Q: What does r²SCAN give for an O atom (bonded to 1 In and 2 Ga; 3.56 Å from the defect) at interstitial H (charge +1; as a hydroxyl; nearest metals Ga at 2.3 Å, Zn at 2.5 Å, Zn at 2.6 Å, Ga at 2.6 Å and Zn at 2.8 Å) in amorphous InGaZnO4 (cooled at 270 K/ps) (remark: not checked against measurements; a learned potential made the glass; includes a lasting rearrangement of the glass; without the cell's charged background, about 0.2 eV higher per unit of positive charge; with the core hole its sign may differ)?
A: The initial-state contribution to the O 1s binding energy shift from the average over O atoms in the defect-free film is 0.30 eV and the initial-state O 1s core-level shift (CLS) from the same atom's binding energy in the pristine structure is 0.04 eV.

Q: What does GGA-PBEsol give for a single Cu adatom on Cu(100) with Zn in a quarter of its top layer (remark: not checked against measurements; the added element's arrangement is assumed)?
A: The hopping diffusion barrier E_hop along the lowest-barrier direction is 0.615 eV and the adatom–surface atom exchange barrier, E_ex is 0.734 eV.

Task: estimate the PBEsol (partly with r2SCAN force constants) + T-matrix and Boltzmann transport result for F_{i} in B1 magnesium monoxide (charge -1, no free-carrier scattering, 1e20 defects/cm³, 300 K, relaxation-time approximation) (remark: the same calculation in r2SCAN missed its lab check on dopants that give free carriers; the defect's scattering is probably a little low; may not be converged in the phonon mesh).
Answer: frequency below which phonons carry 50% of the heat 6.6 THz and MFP below which phonons contribute 50% of the lattice thermal conductivity 24 nm

Q: What does rev-vdW-DF2 give for AlCl3 adsorbed on bare RuO2(110) (coverage 0.85 per nm², intact) (remark: the same calculation in r2SCAN+rVV10 missed its lab check)?
A: The binding energy relative to ½ Al2Cl6 (negative = more stable than ½ Al2Cl6) is -2.34 eV.

Task: estimate the transition-state theory on rev-vdW-DF2//r2SCAN+rVV10 result for the reaction O-H* + AlMe3 → O-AlMe2* + CH4 (AlMe3 = trimethylaluminium) at a full inhibitor layer of bis(dimethylamino)dimethylsilane (bound by SiMe2(NMe2)2 + H* → SiC4H12N* + C2H7N; 1.8 per nm²) on a-Al2O3 with an OH site density of 7.2 sites/nm² (1.11 nm² cell, gas at 10 Pa) (remark: not checked against measurements; one patch of a glass that a learned potential made; the slab has a lower form; with estimated vibrations).
Answer: log₁₀ of the net reaction rate per surface site (s⁻¹) at 150 °C, side reactions ignored 0.9, log₁₀ of the net reaction rate per surface site (s⁻¹) at 250 °C, side reactions ignored 1.7 and log₁₀ of the net reaction rate per surface site (s⁻¹) at 350 °C, side reactions ignored 1.1

Task: estimate the r2SCAN+rVV10 result for the band of the rock of CH3 bonded to N (the lower in wavenumber of 2 such; 4 modes per cell) at the reacting site after the step O-H* + Hf(NEtMe)4 → O-Hf(NEtMe)3* + HNEtMe on a-SiO2 terminated by OH at an areal density of 4.1 nm⁻² (1.5 nm² cell) (remark: such values missed their lab check in r2SCAN+rVV10; one small patch, and a learned potential made the glass; the product may have lower forms).
Answer: mean harmonic wavenumber weighted by IR intensity 1124 cm⁻¹ and harmonic freq. (deuterated, H → D) 971 cm⁻¹

Q: What does CCSD(T)//ωB97X-D3(BJ) give for dissociative electron capture by gaseous RhI(CO)2 to give Rh(CO)2 + I⁻ (remark: not checked against measurements)?
A: The 0 K thermochemical limit for the reaction is -0.25 eV.

Task: estimate the LC-ωPBE-D3(BJ)/SMD//B3LYP-D4 result for the acid hydrolysis of the Si–Br bond in Si(SiH3)3–Br (a cluster model of halogen-etched silicon) by H3O⁺ in aqueous solution (3 further explicit waters, etchant at 1 mol/L, associative path) (remark: this method missed its lab check; no saddle was found, so a constrained structure stands in for it; probably too high, as the hydronium must stay beside the bond).
Answer: G(TS1) − G(separated reactants) for Si–O formation at 25 °C 62.1 kJ mol⁻¹ and free-energy change from the separated reactants to the second transition state (Si–Br bond scission accompanied by hydrogen transfer) at 25 °C 92.4 kJ mol⁻¹

Task: estimate the r2SCAN (VASP) result for B_Al at the (111) intrinsic stacking fault in aluminium nitride in F-43m (charge 0) (remark: not checked against measurements; no larger than its uncertainty).
Answer: change in the fault energy per 1% of sites (of the Al sites, estimated for a dilute random solution) 0.4 mJ/m²

Task: estimate the HSE06 on r2SCAN geometries result for a Zn atom (bonded to 5 O; 3.67 Å from the defect) at an O vacancy holding one H (charge +1; as H on metal; the missing O was bonded to 2 Ga and 1 Zn; nearest metals Zn at 1.9 Å, Ga at 1.9 Å, Ga at 1.9 Å, Ga at 3.2 Å and Ga at 3.4 Å) in amorphous In-Ga-Zn-O (In:Ga:Zn = 1:1:4) (remark: such values missed their lab check; a learned potential made the glass).
Answer: ⁶⁷Zn NQCC (C_Q) -3.4 MHz

Q: What does LDA on r2SCAN+rVV10 geometries give for a free-standing (111) film of 3 cation layers cut from polar orthorhombic (Pca21) HfO2 (polar axis c, with 4 H2O taken up on each face and 1 × (H⁺ taken off on the positive face and H⁺ added on the negative face) per 45 Å² cell) (remark: not checked against measurements; some molecules are loosely bound and turn easily; sensitive to the arrangement of H)?
A: The vacuum level (VL) offset of the +P face with respect to the −P face is 0.83 eV.

Q: What does r2SCAN+rVV10 give for bis(ethylcyclopentadienyl)ruthenium adsorbed on a full inhibitor layer of bis(dimethylamino)dimethylsilane (bound by SiMe2(NMe2)2 + H* → SiC4H12N* + C2H7N; 3.1 per nm²) on a-Ta2O5 with an OH site density of 4.7 sites/nm² (1.27 nm² cell) (remark: not checked against measurements; one patch of a glass that a learned potential made; the slab has a lower form)?
A: The molecular ΔE_ads (negative for binding) is -0.64 eV.

Q: What does r2SCAN with HSE06 band edges + a polaron self-interaction correction give for In_{Zr} in ferroelectric orthorhombic zirconium oxide (remark: a charge may not be stable; such peaks were too low in GaN; this method missed its lab check on levels)?
A: The emission maximum assuming radiative electron capture by a center of charge 0 is 3.63 eV.

Q: What does RPBE on r2SCAN geometries give for Si_{Al} in copper dialuminide in I4/mcm (remark: not checked against measurements)?
A: The Si impurity formation energy, referenced to bulk Si and bulk Al is 0.42 eV.

Q: What does r2SCAN with half a core hole give for an O atom (of a hydroxyl; neighbours Zn at 1.94 Å (which has 3 O), Zn at 2.01 Å (4 O), Zn at 2.15 Å (4 O); H at 0.994 Å; 0.99 Å from the defect) at interstitial H (charge +1; as a hydroxyl; nearest metals Zn at 2.4 Å, Zn at 2.5 Å, Zn at 2.5 Å, Zn at 2.6 Å and Ga at 2.8 Å) in amorphous In-Ga-Zn-O (In:Ga:Zn = 1:3:6) (remark: such values missed their lab check; a learned potential made the glass)?
A: The O K-edge onset energy relative to that of the same atom in the defect-free cell is 2.20 eV and the change in oxygen K-edge X-ray absorption centroid energy from that of the same atom without the defect is 1.48 eV.

Task: estimate the harmonic transition-state theory on RPBE//rev-vdW-DF2 result for the reaction Ir(C2H4)(acac)* → Ir(C2H4)* + acac* on Ir(111) (acac: acetylacetonate) (remark: no saddle, and the path may rise further).
Answer: 200 °C forward rate constant, log10(k/s⁻¹) 13.0, 300 °C forward rate constant, log10(k/s⁻¹) 13.1, 400 °C forward rate constant, log10(k/s⁻¹) 13.1 and log10(k_rev/s⁻¹) at 300 °C, per site at unit coverages 10.9